crystal, system, theory, remark, result
cubic strontium titanate, "H_{O} defect, with the pure elements as reservoirs", HSE06, not checked against measurements, defect formation energy E^f for a mid-gap Fermi level 2.54 eV; ground-state defect charge for E_F − E_V = E_g/2 1 e; E_form at the VBM (q = +1) 0.87 eV
gas-phase reaction Si(CH3)3(N(CH3)2) + cyclo[CH2SiH2CH2SiH2] → Si(CH3)3(CH2SiH2CH2SiH2N(CH3)2), second reactant: a molecular model of a carbosilane ring of two Si; surface modeled: a low-k organosilicate, ωB97M-V//ωB97X-D3(BJ), not checked against measurements, reaction enthalpy ΔH_r (298 K) -93.9 kJ mol⁻¹; reaction Gibbs energy Δ_rG at 100 °C and 1 bar -30.8 kJ mol⁻¹; reaction Gibbs energy Δ_rG at 200 °C and 1 bar -13.0 kJ mol⁻¹; reaction Gibbs energy Δ_rG at 300 °C and 1 bar 4.9 kJ mol⁻¹; reaction Gibbs energy Δ_rG at 400 °C and 1 bar 22.8 kJ mol⁻¹